Cu2MgIn2S5 [C2221], element: S / BSE on r2SCAN / E_CBM − E_peak for the first S K-edge XANES peak (BSE) -0.4 eV / X-ray linear dichroism (XLD) at the sulfur K edge 0.12 Mb